Computed values

monoclinic InC2N3 (Pm) by optB86b-vdW => formation energy 0.29 eV per atom
SnP3 (R-3m) by r2SCAN, for the best-conducting or the mean polarisation => photon energy at which transitions between bands give an ε2 of 1 for the best-conducting or the mean polarisation 0.33 eV
tetragonal ordered Sr0.5Ca0.5Cu2As2 (P4mm) by DFT-r2SCAN => width of the hyperbolic range of photon energy 0.50 eV, chroma C* 8, lightness L* 64, redness a* -1, yellowness b* -8, least plasma energy over polarisations 2.50 eV
hexagonal KBa2Pt3Sb3 (P6_3/mcm) by r2SCAN+rVV10 => density 7.98 g/cm³, energy above competing phases 57 meV/atom, cohesive energy 4.41 eV/atom, states at Fermi level 0.98 per eV per atom
orthorhombic LiZnAs (Pnma) by DFT-r2SCAN => net magnetic moment 0.00 μB per atom
triclinic ordered Ba0.5Sr0.5TeO3 (P1) by DD-r2SCANH with spin-orbit coupling => theoretical band gap 6.07 eV
trigonal SrMgCdP2 (P3m1) by r2SCAN+rVV10 => net magnetic moment 0.00 μB per atom
hexagonal Ba3Ti3O6(BO3)2 (P-62m) by G0W0 with spin-orbit coupling => theoretical band gap 4.13 eV